[HSE] VO2(B) (C2/m): ΔEf = -2.59 eV per atom [observed: V2O4 (alpha, P21/c): formation enthalpy -1427.2 kJ/mol (298 K)]
[r²SCAN] DyTi2Ir2 (I4/mmm): ΔEf = -0.91 eV per atom
[LDA] CrB-type BaPb (Cmcm): ΔEf = -0.66 eV per atom [observed: formation enthalpy -150 kJ/mol]
[r²SCAN+U+rVV10] Li2Cu5Si4O14 (P-1): ΔEf = -2.09 eV per atom